DFT results

* Co2HfPt2 (I4/mmm): GGA-PBE magnetic moment 0.67 μ_B/atom
* Sn4Fe7 (P-6m2): GGA-PBE magnetic moment 1.40 μ_B/atom
* Co2CuGe2 (Pmma): GGA-PBE magnetic moment 0.11 μ_B/atom
* Sr2MoVO6 (Fmm2): PBE+U magnetic moment 0.00 μ_B/atom